First-principles data

formula & symmetry & system & functional & volume per atom [Å³/atom] \\
\hline
InY2CaC & P4/mmm & - & GGA-PBEsol & 24 \\
ScBiSbInO6 & R3 & at 6 GPa & r²SCAN & 13 \\
CoTaGe & P4/nmm & - & GGA-PBEsol & 14 \\
epsilon-InSe & P-6m2 & -2% uniaxial strain along [0001] & rev-vdW-DF2 & 30 \\